First-principles data

[HSE06-D3(BJ)//r2SCAN+rVV10] amorphous GaF3, reaction Ga(Me2amd)* + F* + H(Me2amd)(g) → Ga(Me2amd)2* + HF(g) (Me2amd = N,N'-dimethylacetamidinate) at a top Ga atom (originally bonded to 5 F), 1.39 nm² cell (remark: not checked against measurements; one site of one small amorphous model): energy of reaction for ligand uptake = -0.32 eV